Calculated properties

Within r²SCAN, Ti (P63/mmc) is found to have a mean Bader charge (Ti) of 0.02 e. Zr3Pd2ZnAl3 intermetallic (P-62m) was studied in r²SCAN, where its mean Bader charge (Zr) equals 1.48 e, its mean Bader charge (Pd) equals -2.13 e, its mean Bader charge (Zn) equals -1.73 e and its mean Bader charge (Al) equals 0.52 e. Within r²SCAN, Sc3Co8Al (R3m) is found to have a mean Bader charge (Sc) of 1.49 e, a mean Bader charge (Co) of -0.67 e and a mean Bader charge (Al) of 0.87 e. Within r2SCAN+U, Rb2BiCo3F12 (rubidium bismuth cobalt fluoride) (C2/m) is found to have a mean Bader charge (Rb) of 0.94 e, a mean Bader charge (Bi) of 2.25 e, a mean Bader charge (Co) of 1.70 e and a mean Bader charge (F) of -0.77 e. Within r2SCAN+rVV10, CaIn2Se4 (Cccm) is found to have a mean Bader charge (Ca) of 1.56 e, a mean Bader charge (In) of 1.14 e and a mean Bader charge (Se) of -0.96 e. Within r²SCAN, Sr2Ca6IrPt intermetallic (Fm-3m) is found to have a mean Bader charge (Sr) of 0.59 e, a mean Bader charge (Ca) of 1.08 e, a mean Bader charge (Ir) of -4.18 e and a mean Bader charge (Pt) of -3.46 e. Within r²SCAN, VPtGa intermetallic (P21/m) is found to have a mean Bader charge (V) of 0.87 e, a mean Bader charge (Pt) of -1.22 e and a mean Bader charge (Ga) of 0.35 e. SrCaCuSi3 (strontium calcium copper silicide) (Fmmm) was studied in r²SCAN, where its mean Bader charge (Sr) equals 1.37 e, its mean Bader charge (Ca) equals 1.41 e, its mean Bader charge (Cu) equals -0.54 e and its mean Bader charge (Si) equals -0.75 e. Within r2SCAN+rVV10, AgSn2GeAs4 (I-42m) is found to have a mean Bader charge (Ag) of 0.10 e, a mean Bader charge (Sn) of 0.73 e, a mean Bader charge (Ge) of 0.50 e and a mean Bader charge (As) of -0.52 e. SrPd2P4 (strontium palladium phosphide) (Fddd) was studied in r²SCAN, where its mean Bader charge (Sr) equals 1.48 e, its mean Bader charge (Pd) equals -0.20 e and its mean Bader charge (P) equals -0.27 e. TaPdAl2 (P4/mmm) was studied in r²SCAN, where its mean Bader charge (Ta) equals -0.28 e, its mean Bader charge (Pd) equals -1.80 e and its mean Bader charge (Al) equals 1.04 e. Rb3TlPu2O9 (rubidium thallium plutonium oxide) (P-3m1) was studied in r2SCAN+U, where its mean Bader charge (Rb) equals 0.87 e, its mean Bader charge (Tl) equals 0.98 e, its mean Bader charge (Pu) equals 2.70 e and its mean Bader charge (O) equals -1.00 e. Within r²SCAN, LaNi4Ga (Cmmm) is found to have a mean Bader charge (La) of 1.41 e, a mean Bader charge (Ni) of -0.36 e and a mean Bader charge (Ga) of 0.03 e. Within r²SCAN, Sc4RhAu2Zn (R-3m) is found to have a mean Bader charge (Sc) of 1.59 e, a mean Bader charge (Rh) of -1.79 e, a mean Bader charge (Au) of -1.88 e and a mean Bader charge (Zn) of -0.81 e. Within r2SCAN+rVV10, Mg3In2I8 (C2/m) is found to have a mean Bader charge (Mg) of 1.68 e, a mean Bader charge (In) of 0.67 e and a mean Bader charge (I) of -0.80 e. C12H10Cl3N2Sb (P-1) was studied in r2SCAN+rVV10, where its mean Bader charge (N) equals -1.36 e, its mean Bader charge (H) equals 0.10 e, its mean Bader charge (C) equals 0.16 e, its mean Bader charge (Sb) equals 1.72 e and its mean Bader charge (Cl) equals -0.64 e. tau-Ti2Co21B6 was studied in r²SCAN, where its mean Bader charge (Ti) equals 1.47 e, its mean Bader charge (Co) equals 0.00 e and its mean Bader charge (B) equals -0.49 e. Within r2SCAN+rVV10, La4Sb2PSe (P2/m) is found to have a mean Bader charge (La) of 1.61 e, a mean Bader charge (Sb) of -1.62 e, a mean Bader charge (P) of -1.81 e and a mean Bader charge (Se) of -1.42 e. ScHfPd2 (P4/mmm) was studied in r²SCAN, where its mean Bader charge (Sc) equals 1.61 e, its mean Bader charge (Hf) equals 1.59 e and its mean Bader charge (Pd) equals -1.60 e. La2RhPt3Ge4 (lanthanum rhodium platinum germanide) (P-4m2) was studied in r²SCAN, where its mean Bader charge (La) equals 1.64 e, its mean Bader charge (Rh) equals -0.55 e, its mean Bader charge (Pt) equals -1.20 e and its mean Bader charge (Ge) equals 0.22 e. KPdPS4 (I4/mcm) was studied in r2SCAN+rVV10, where its mean Bader charge (K) equals 0.84 e, its mean Bader charge (Pd) equals 0.39 e, its mean Bader charge (P) equals 1.50 e and its mean Bader charge (S) equals -0.68 e. Within r²SCAN, Rh6Sn3B2Bi2 (P-62m) is found to have a mean Bader charge (Rh) of -0.50 e, a mean Bader charge (Sn) of 0.67 e, a mean Bader charge (B) of 0.11 e and a mean Bader charge (Bi) of 0.39 e. Within r²SCAN, MgZr2N3 (magnesium zirconium nitride) (Pnma) is found to have a mean Bader charge (Mg) of 1.72 e, a mean Bader charge (Zr) of 2.16 e and a mean Bader charge (N) of -2.01 e. Within r2SCAN+rVV10, ordered FeTe0.5Se0.5 (P4mm) is found to have a mean Bader charge (Fe) of 0.63 e, a mean Bader charge (Te) of -0.50 e and a mean Bader charge (Se) of -0.75 e.